First-principles data

r2SCAN+rVV10 run on a free-standing (111) film of 4 cation layers cut from polar orthorhombic (Pca21) HfO2, polar axis c, 1×2 cell, with 1 × (O²⁻ added on the positive face and O²⁻ taken off on the negative face) per 90 Å² cell (remark: not checked against measurements) finished: effective coordination number (ECoN) of cation layer 1 from the positive polar face = 5.5, effective coordination number (ECoN) of cation layer 2 from the positive polar face = 6.8, effective coordination number (ECoN) of cation layer 3 from the positive polar face = 6.8, effective coordination number (ECoN) of cation layer 4 from the positive polar face = 5.6
r2SCAN+rVV10 run on a free-standing (110) film of 2 cation layers cut from tetragonal (P42/nmc) ZrO2, indexed on a 3.6 × 3.6 × 5.2 Å cell, in-plane lattice relaxed, with areas as cut, bare, held to its symmetry (remark: not checked against measurements; the film left that phase as it relaxed, and what it became depends on the search) finished: effective co-ordination number of cation layer 1, counting inwards from each face and averaging the two = 6.9